Simulation summary

| crystal | space group | method | energy of formation [eV per atom] | observed |
|---|---|---|---|---|
| NbS₂Cl₂ | C2/m, monoclinic | r2SCAN+rVV10 | -1.28 | - |
| LiMgH₃ | R3c, rhombohedral | DFT-r2SCAN | -0.34 | - |
| Ca₆SnO₈ | Fm-3m, cubic | r2SCANh | -2.98 | - |
| Zn₃Mn₃(AsO₄)₄ | P2₁/c, monoclinic | r2SCAN+U | -1.68 | - |
| NO3Br | P212121 | r2SCAN+D4 | -0.10 | - |
| Hf₂ReMn₃ | P6₃/mmc, hexagonal | DFT-r2SCAN | -0.28 | - |
| Sc4P3S | Cmmm | r2SCAN+rVV10 | -1.88 | - |
| AcIr₂In₂ | P4/nmm, tetragonal | r2SCAN+rVV10 | -0.48 | - |
| LaN | R3m, rhombohedral | DFT-r2SCAN | -1.53 | LaN (Fm-3m): formation enthalpy -72 kcal/mol (298 K) |
| KAsTeO6 | P312 | DFT-r2SCAN | -1.41 | - |
| Co₃InSn₂ | P6/mmm, hexagonal | r2SCAN+rVV10 | 0.01 | - |
| Cr₃(PO₄)₂ | P2₁/c, monoclinic | r2SCAN+U | -2.29 | - |
| Li₃Ir₂In₃ | R3m, rhombohedral | r2SCAN+rVV10 | -0.37 | - |
| Mg₂CdZnS₄ | I-42m, tetragonal | DFT-r2SCAN | -1.26 | - |
| ScCo₃C | Pm-3m, cubic | DFT-r2SCAN | -0.17 | - |
| MgPd₄ | I4/m, tetragonal | DFT-r2SCAN | -0.39 | - |